Simulation summary

## ZnInF4 [No. 1]
r2SCAN shifted to the HSE06 gap results
photon energy at which the direct absorption coefficient reaches 1 μm⁻¹: 4.00 eV
calculated absorption onset relative to the band gap: 0.29 eV
photon energy at which the direct absorption coefficient reaches 10 μm⁻¹: 4.04 eV
589 nm absorption coefficient due to k-conserving transitions: 0.00 per μm
ideal solar cell efficiency for a 0.5 μm thick absorber with direct absorption only: 0.0 %

## Mg3InBi [P-1]
r2SCAN+rVV10 results
density of states at the Fermi level with spin-orbit coupling: 0.36 per eV per atom